Calculations on Mg₅Rh₄Pd in P4/mmm with r2SCAN meta-GGA yield a plasma frequency of 5.98 eV, an RMS Fermi velocity of 7.20 ×10⁵ m/s, a product of resistivity and mean free path of 10.2 ×10⁻¹⁶ Ω m², a minimum plasma energy ħω_p of 4.96 eV, an ω_p,max of 6.42 eV and a best-axis ρλ of 8.57 ×10⁻¹⁶ Ω m².
Calculations on Fe₄CoIr₅ in Pmmm with r2SCAN meta-GGA yield a plasma frequency of 4.09 eV, an RMS Fermi velocity of 4.25 ×10⁵ m/s, a product of resistivity and mean free path of 13.7 ×10⁻¹⁶ Ω m², a minimum plasma energy ħω_p of 3.28 eV, an ω_p,max of 4.60 eV and a best-axis ρλ of 12.0 ×10⁻¹⁶ Ω m².